Simulation summary

Q: What does EAM (force field) give for AlCuNiTa (F-43m, cubic)?
A: The bulk elastic modulus is 117 GPa.

Task: estimate the PET-MAD-S 1.6 (machine-learned potential) result for CuTiZr2 (P4_2/mmc, tetragonal).
Answer: bulk elastic modulus 105 GPa